rev-vdW-DF2 gives monoclinic S3 Se3 Sn8 Te2 (Pm) (uniaxial ε_[100] = +3%, ε<sub>⊥</sub> = 0) a strain energy of 2.500 meV/atom and a uniaxial stress (tension positive) of 0.954 GPa. PBEsol gives monoclinic intermetallic SrCaCd<sub>4</sub>Bi<sub>4</sub> (P2/m) ((001) in-plane biaxial strain of +1.5%) a strain energy of 2.276 meV/atom and a ⟨σ<sub>∥</sub>⟩ (tension positive) of 0.904 GPa. r2SCAN+rVV10 gives monoclinic Ga4 S1 Se7 Tl4 (Pm) ((001) in-plane biaxial strain of +1%) a strain energy of 1.501 meV/atom and a ⟨σ<sub>∥</sub>⟩ (tension positive) of 0.847 GPa. PBE gives monoclinic intermetallic Ag<sub>3</sub>Cu<sub>3</sub>Sn<sub>2</sub> (Pm) (uniaxial strain ε = +1% along [001]) (remark: doubtful) a strain energy of 0.336 meV/atom. LDA predicts that monoclinic Nb1 S7 Se1 W3 (Pm) ((001) in-plane biaxial strain of -1%) has a strain energy of 3.260 meV/atom and a ⟨σ<sub>∥</sub>⟩ (tension positive) of -3.103 GPa. SevenNet-l3i5 (machine-learned potential) predicts that rhombohedral magnesium chromium sulfide MgCr<sub>4</sub>S<sub>8</sub> (R3m) (uniaxial strain ε = +3% along [11-20]) (remark: doubtful) has a strain energy of 3.602 meV/atom and a uniaxial stress (tension positive) of 2.090 GPa. MACE-MPA-0 (machine-learned potential) gives tetragonal intermetallic Fe<sub>7</sub>Co<sub>3</sub>Pd<sub>3</sub>Ni (P4mm) ((001) in-plane biaxial strain of +1.2%) a strain energy of 1.024 meV/atom and a ⟨σ<sub>∥</sub>⟩ (tension positive) of 1.083 GPa. MACE-MPA-0 (machine-learned potential) predicts that orthorhombic Ge1 O6 Si2 (C222) (uniaxial strain ε = +1% along [001]) has a strain energy of 0.381 meV/atom and a uniaxial stress (tension positive) of 0.826 GPa. PET-OMat-S (machine-learned potential) gives orthorhombic intermetallic NiCu<sub>3</sub>Al<sub>4</sub> (Pmmm) (uniaxial strain ε = +3.6% along [100]) a strain energy of 1.007 meV/atom and a uniaxial stress (tension positive) of 0.673 GPa. r2SCAN+D3(BJ) gives WMoS2Se2 (P3m1) (-4.5% biaxial strain in the (0001) plane) a strain energy of 70.63 meV/atom and a ⟨σ<sub>∥</sub>⟩ (tension positive) of -14.16 GPa. MACE-MPA-0 (machine-learned potential) gives a free-standing 2D crystal of ordered WSe<sub>1.5</sub>Te<sub>0.5</sub> (+2.25% in-plane uniaxial strain perpendicular to the shortest lattice vector, other dimensions fixed) a strain energy of 5.578 meV/atom and a 2D uniaxial stress σ (positive in tension) of 2.367 N/m. SCAN gives a sheet of Bi2Te3 (-1% biaxial strain in its plane) a strain energy of 1.883 meV/atom and an average in-plane stress σ<sub>2D</sub> (+ tensile, − compressive) of -0.752 N/m. PET-OMAD-S (machine-learned potential) predicts that Ruddlesden-Popper Sr<sub>2</sub>ZrO<sub>4</sub> (I4/mmm) (uniaxial ε_[001] = -2.4%, ε<sub>⊥</sub> = 0) has a strain energy of 6.731 meV/atom and a uniaxial stress (tension positive) of -6.110 GPa. PBE+D3 gives berndtite (SnS<sub>2</sub>) (P-3m1) (uniaxial strain ε = -3.6% along [1-100]) a strain energy of 11.17 meV/atom and a uniaxial stress (tension positive) of -4.271 GPa. r2SCAN gives zinc-blende CdTe (F-43m) (+2% biaxial strain in the (111) plane) a strain energy of 5.753 meV/atom and a ⟨σ<sub>∥</sub>⟩ (tension positive) of 1.382 GPa. MACE-MPA-0 (machine-learned potential) predicts that orthorhombic intermetallic CoNi<sub>2</sub>Cu<sub>4</sub> (Imm2) (uniaxial ε_[010] = +2.25%, ε<sub>⊥</sub> = 0) has a strain energy of 3.484 meV/atom and a uniaxial stress (tension positive) of 4.245 GPa.